Computed values

layered hexagonal GaN co-doped with 16.7 cat% Mg and 16.7 cat% Hf, held flat, in-plane lattice fixed to that of wurtzite (0001) at +2% biaxial strain, one Ga₃₂Mg₈Hf₈N₄₈ special quasirandom structure; HSE06 on r2SCAN+rVV10 geometries (remark: this method missed its lab check); theoretical band gap Eg (counting any defect levels): 2.65 eV
a-Ga-Zn-O (cation ratio Ga:Zn = 2:1), O atom (bonded to 2 Ga and 1 Zn; 2.56 Å from the defect) at interstitial H (charge +1; as a hydroxyl; nearest metals Ga at 2.5 Å, Ga at 2.6 Å, Ga at 2.7 Å, Zn at 2.9 Å and Ga at 2.9 Å); HSE06 on r2SCAN geometries (remark: such values missed their lab check; a learned potential made the glass; includes a lasting rearrangement of the glass); ¹⁷O NMR quadrupolar coupling parameter C_Q: 5.33 MHz
second transition state in the aqueous cleavage of the Si-C bond of SiF3-CH2OH (a cluster model of a low-k film, as made or after a plasma) by water, 3 further explicit waters, in pure water, associative path; at this point: Si-O forms, Si-C breaks and H transfer; ωB97M-V/SMD//B3LYP-D4; Wiberg bond index of the Si–C bond to the leaving group: 0.41; IAO net charge q(Si) of the central atom: 1.96 e; IAO charge on the leaving C: -0.42 e
Pd substituting for Mo in amorphous MoN, mean value over the sites sampled; RPBE on r2SCAN geometries (remark: not checked against measurements; a learned potential made the glass); substitutional formation energy referenced to bulk Pd and bulk Mo: 1.78 eV
titanium diffusion along the Σ5 (310)[001] symmetric tilt grain boundary in fcc aluminum; r²SCAN (remark: this method missed its lab check); ΔE for moving the solute from its most stable bulk Al site to the segregation site (negative = downhill): -0.12 eV
amorphous InGaZnO_x (In/Ga/Zn molar ratio 1/4/1), Ga atom (bonded to 4 O; 3.25 Å from the defect) at interstitial H (charge +1; as a hydroxyl; nearest metals Ga at 2.4 Å, Zn at 2.5 Å, Ga at 3.1 Å, Ga at 3.2 Å and Ga at 3.3 Å); r²SCAN (remark: such values missed their lab check; a learned potential made the glass; includes a lasting rearrangement of the glass; the sign means little, as η is near 1); ⁷¹Ga quadrupolar coupling constant C_Q: -10.6 MHz; quadrupolar asymmetry parameter ηQ: 0.90
AlN(0001) slab with F at three per four uppermost Al atoms, after 4.0 N per nm² were each swapped for 3 F, removal of one surface atom as AlF3(g), 1.00 nm² slab cell; r2SCAN+rVV10 (remark: not checked against measurements; a rebuilt layer, which a real surface needn't reach; an upper bound; the polar slab has an unscreened field); removal energy of the most easily removed site found, with surface species providing any ligands: 3.40 eV
Zn₂SiO₄ glass, reaction Si-O + CH3OH → Si-OCH3 + H-O of one molecule with one Si-O bond, product, representative 1.66 Å bond, attacked Si with 4 O neighbours, leaving O with 2 Si + 1 Zn neighbours at 120° and 121° to the bond; r2SCAN+rVV10 (remark: a learned potential made the glass; other bonds change too); Si(attacked)–O(leaving) distance: 2.74 Å; distance from the molecule-derived O to the attacked Si site: 1.64 Å; O(molecule)–H(transferred) distance: 3.18 Å; O(leaving)–H(transferred) distance: 0.98 Å
CoSi₂(110) slab with one Br atom substituted at the Si site 3.8 Å below its Co/Si-terminated surface; rev-vdW-DF2 (remark: this method missed its lab check on pure metals); E_f(Br_Si) vs. HBr(g) − 0.5 H₂(g) and solid Si: 3.12 eV
hydroxylated monoclinic HfO₂(001), with 7.6 bridging OH per nm², reaction O-H* + O-Si(SiCl3)Cl2* → (O)2Si(SiCl3)Cl* + HCl (later ligand exchange; following O-H* + Si2Cl6 → O-Si(SiCl3)Cl2* + HCl; the grafted Si is bonded to two O and one OH of the surface; SiCl3 = trichlorosilyl), A_cell = 1.06 nm²; r2SCAN+rVV10; difference in surface-normal dipole per cell, reacted surface without any gaseous product minus the step's starting surface (positive towards the vacuum): 0.27 e Å
intermetallic Ru₂Al₃ (space group I4/mmm, tetragonal), freestanding 0.75-nm-diameter nanowire oriented along the [100] direction, 10 atoms per unit cell, composition Al₆Ru₄; r²SCAN (remark: this method missed its lab check on elements' work functions; magnetic here, unlike the bulk, perhaps spuriously); work function: 4.24 eV
hafnium nitride HfN (space group Fm-3m, cubic), freestanding 0.43-nm-diameter nanowire oriented along the [111] direction, 10 atoms per unit cell, composition Hf₅N₅; RPBE on rescaled r2SCAN geometries; maximum atomic magnetic moment: 0.19 μB; lowest signed atom-resolved magnetic moment (positive along the largest moment): -0.03 μB; sum of local magnetic moments per 10-atom cell: 0.61 μB
(100) surface of β-ZrF₄ with one ZrF₄ unit added, reaction Zr* + 4 F* + 4 HI(g) → ZrI4(g) + 4 HF(g) at the added Zr atom (originally bonded to 6 F), 1.54 nm² slab cell; RPBE//r2SCAN+rVV10 (remark: r2SCAN+rVV10 missed its lab check on which materials etch); overall reaction energy per atom removed: 1.19 eV
reaction Al(CH3)(Cp)* → Al(CH3)* + (Cp)* on Al/Co-terminated CoAl(110); harmonic transition-state theory on optB88-vdW//rev-vdW-DF2 (remark: the same calculation in rev-vdW-DF2 missed its lab check on barriers; an adsorbate's ring lies on the surface, and has nearly left its metal); log10 of the forward rate constant in s⁻¹ at 200 °C: 7.9; log10 of the forward rate constant in s⁻¹ at 300 °C: 8.9; log10 of the forward rate constant in s⁻¹ at 400 °C: 9.6
a-Ga-Zn-O (cation ratio Ga:Zn = 5:1), O atom (neighbours Ga at 1.80 Å (which has 4 O), Ga at 1.83 Å (4 O), Zn at 2.03 Å (5 O)), sample 7, generated by quenching, no defect introduced, smeared by 1 eV, energy axis anchored to the peak position measured for ZnO; r2SCAN with half a core hole (remark: such values missed their lab check; a learned potential made the glass); O K-edge absorption threshold (taken at a cross-section of 0.25 Mb): 532.65 eV; O K-edge XAS intensity-weighted average energy (IWAE, 528–548 eV): 539.70 eV; 1st peak energy in O K-XANES (of 2 peaks): 534.8 eV; hν at the 2nd of 2 O K-edge absorption maxima: 538.4 eV
diamond cubic Si (space group Fd-3m), interstitial Mg, charge +1, spin 1/2, about Td symmetry, nucleus: Si with 4 Si at 2.36 Å, 4.73 Å from the atom with the most spin, mean of 4 alike; HSE (remark: probably depends on the cell's size; sensitive to the k-mesh); spin-up minus spin-down electron count in the atom's Voronoi cell: 0.004 electrons; Ns↑ − Ns↓ in the atom's PAW sphere: 0.003 electrons
C substituting for O, with F added, near the a-HfO₂/a-In₂O₃ interface, within non-crystalline In₂O₃, 6.4 Å from interface no. 1; r²SCAN (remark: one site in one model; shallow levels aren't counted; includes a wider rearrangement of the stack; its depth differs with its charge); stable charge q between the valence and conduction band edges of a-In₂O₃: 5 e
ZB InP, In vacancy complexed with a P-on-In antisite, charge 0, spin 1/2, about Cs symmetry, nucleus: P with 4 P at 2.18 to 2.27 Å, part of the defect, 6.6 Å from the atom with the most spin; HSE (remark: a lower, rearranged state exists); spin-up minus spin-down electron count in the atom's Voronoi cell: 0.000 electrons
aqueous cleavage of the Si-O bond of Si((CH2)3NH2)(OH)2-OSiH3 (a cluster model of a low-k film or a silane's monolayer) by water (helped by H3PO4), extra explicit waters: 3, etchant: 1 M, mechanism: associative; r2SCAN-D4/SMD//B3LYP-D4 (remark: this method missed its lab check); free energy of the pre-reaction complex with respect to the isolated reactants at 25 °C: -29.8 kJ mol⁻¹; ΔG(INT) vs. separated reactants (adduct, 25 °C): 28.3 kJ mol⁻¹; Gibbs free energy ΔG at 25 °C of the second transition state, in which the Si–O bond breaks and H is transferred, referenced to infinitely separated reactants: 34.2 kJ mol⁻¹; free energy of the product complex with respect to the isolated reactants at 25 °C: -21.5 kJ mol⁻¹
amorphous InGaZnO_x (In/Ga/Zn molar ratio 3/1/1), In atom (bonded to 6 O; 3.99 Å from the defect) at an O vacancy with one H 2.1 Å away (charge -1; as H on metal; the missing O was bonded to 1 In and 3 Zn; the metals nearest to the vacant site are Zn at 1.6 Å, Zn at 1.9 Å, In at 2.0 Å, Zn at 2.7 Å and Zn at 3.3 Å); r²SCAN (remark: not checked against measurements; a learned potential made the glass; it may ionize in a larger cell; metals trap two of the electrons, and in HSE06 such forms are almost never as stable as charge +1; without the cell's charged background, about 0.2 eV higher per unit of positive charge; with the core hole its sign may differ); In 1s binding energy shift in the initial-state approximation, relative to the In mean in the pristine film: -0.04 eV; initial-state In 1s core-level binding energy shift relative to the same atom in the defect-free structure: -0.22 eV
reaction HfCpCl2* → HfCpCl* + Cl* on Si-terminated HfSi(210) (axes b < c < a); harmonic transition-state theory on optB88-vdW//rev-vdW-DF2 (remark: the same calculation in rev-vdW-DF2 missed its lab check on barriers; a lower minimum than the products' lies just after the saddle); log10 of the site-normalized backward rate constant in s⁻¹ at unit coverages, 300 °C: 10.4
bare Ta(110) slab, C atom (in C5H12AlO; bonded to 3 H and Al) of reacted AlMe2(OiPr) (split into C5H12AlO (on Ta) and H (on Ta)), 0.81 nm⁻² coverage; PBEsol ΔSCF on r2SCAN+rVV10 geometries (remark: its lab check passed, but had no case like this; other products may be lower; a charge-transfer final state, so the main line may lie higher); C 1s core-level binding energy (CLBE, Fermi-level reference, aligned to one measured peak): 283.83 eV
TiSi2 (space group Fddd), C54 structure, axes b < a < c, in uniaxial strain normal to (010), lateral lattice held; r²SCAN (remark: past the first instability in r2SCAN); volumetric strain at a tensile strain of 18%: 18.0 %; volumetric strain at a tensile strain of 19.4%: 19.4 %; volumetric strain at a tensile strain of 21%: 21.0 %; volumetric strain at a tensile strain of 24%: 24.0 %
aqueous-phase oxidation of SiH₂(OH)-GeH₃ (a model cluster for SiGe) with H₂SO₅ at the Si-Ge bond, 3 extra waters included explicitly, relative to the preassociated etchant at 1 M, multistep oxidation path; ωB97M-V/C-PCM//B3LYP-D4 (remark: this method missed its lab check; a lower path may exist; ωB97M-V's barriers for Ge and SiGe are far above those from measured etch rates); maximum Gibbs energy rise from the reactants or any minimum to a later transition state at 25 °C: 101.2 kJ mol⁻¹; log10 of the Eyring rate constant per bond (s⁻¹) at 25 °C and 1 M preassociated etchant: -4.9
diffusion of the pair of substitutional Zn and a vacancy on Al sites along the Σ3 (112)[1-10] symmetric tilt grain boundary in L12 Al3Sc; r²SCAN (remark: not checked against measurements); energy barrier to migration along [1-10]: 1.19 eV; energy barrier to migration along [11-1]: 1.17 eV; excess migration barrier over bulk for the easiest direction: 0.09 eV; migration barrier in the easiest direction minus the bulk's, plus the segregation energy: -0.35 eV
(100) surface of β-ZrF₄ with one ZrF₄ unit added, reaction Zr(OH)3* + F* + H2O(g) → Zr(OH)4* + HF(g) at the added Zr atom (originally bonded to 6 F), 1.54 nm² slab cell; ωB97M-V//r2SCAN+rVV10 (remark: not checked against measurements); reaction energy for uptake of the ligand: 0.31 eV
SiO₂ on the (0001) and (000-1) surfaces of 4H-SiC, C atom (bonded to 4 Si at 1.87 to 1.97 Å; 3.1 Å from the defect's centre; 1.3 Å into the 4H-SiC from the interface at the Si face (0001) of 4H-SiC) at a C vacancy (charge +2; 3.8 Å into the 4H-SiC from the interface at the Si face (0001) of 4H-SiC) in a stack; HSE06 ΔSCF (remark: atoms' shifts narrowly missed their lab check; one small model of the interface); change in the same atom's C 1s binding energy on introducing the defect: 0.96 eV
beta-Ga2O3 (space group C2/m), Be on Ga's site next to Zn on Ga's site, in its lowest form at each charge; DD-r2SCAN (remark: not checked against measurements); lowest eigenvalue of the elastic dipole tensor in charge state 0 (positive for lattice expansion): -2.4 eV; middle principal value of the elastic dipole tensor Pij at q = 0 (positive = expands the crystal): 1.1 eV; largest principal value of the elastic dipole tensor in charge state 0 (positive for lattice expansion): 3.0 eV
reactant adduct in the vapor-phase protolysis step WOF₄ + CH₃SH → WO(CH₃S)F₃ + HF, singlet state; PW6B95-D3(BJ)//ωB97X-D3(BJ) (remark: not checked against measurements); enthalpy relative to the separated reactants at 298 K: -63.7 kJ mol⁻¹
an O vacancy near the interface of orthorhombic HfO2(100) on amorphous Al2O3, 4.2 Å into the amorphous Al2O3 from interface 1, at a site bonded to 3 Al, Fermi level at the VBM of orthorhombic HfO2, against O2 molecules; HSE (remark: one site in one model; not converged with the cell's size; a lower structure may be missing; not checked against measurements); formation energy, charge state +2: -0.98 eV
a-In-Zn-O (cation ratio In:Zn = 2:1), In atom (bonded to 5 O at 2.06 to 2.24 Å), defect-free, melt-quenched sample 4; r²SCAN (remark: such values missed their lab check, which had only other elements; a learned potential made the glass); indium-115 quadrupolar coupling C_Q: 346 MHz; quadrupolar asymmetry parameter ηQ: 0.30
reaction AlH3(N(CH3)3)* → AlH2(N(CH3)3)* + H* on Al-terminated θ-CuAl2(001) precovered with 21.9 Cu per nm², slab cell with a surface area of 1.46 nm²; harmonic transition-state theory on rev-vdW-DF2 (remark: this method missed its lab check on clean surfaces' barriers; the surface itself rearranges; the layer rearranges into a lower form than its reference; an adsorbed state may be short-lived; it may split as it lands; the layer has a lower arrangement that the search missed; counts from the reactant's rearranged layer; the layer is metastable; may be too fast, as any rise to the separated fragments isn't counted); log10 of the forward rate constant in s⁻¹ at 200 °C: 12.5; log10 of the forward rate constant in s⁻¹ at 300 °C: 12.6; log10 of the forward rate constant in s⁻¹ at 400 °C: 12.7